We ran DFT (r2SCAN) on N substituting for O (site 1 of 5) in In2PO5 (P-1) (1 in 20) (remark: doubtful: it includes the strain energy of another functional's geometry) and found that its substitution energy E_sub is 4.52 eV.